Simulation summary

HSE06 hybrid DFT predicts that Ag(Si) in c-elemental silicon (charge -2, spin 1/2, about C1 symmetry, nucleus: Si with 4 Si at 2.36 to 2.37 Å, 3.85 Å from the atom with the most spin) has a ∫(ρ↑ − ρ↓) dV over the atom's Voronoi cell of 0.034 electrons, an integrated s spin density inside the atomic PAW sphere of 0.004 electrons, a p-orbital spin population in the atom's PAW sphere of 0.012 electrons and a d-orbital spin population in the atom's PAW sphere of 0.001 electrons.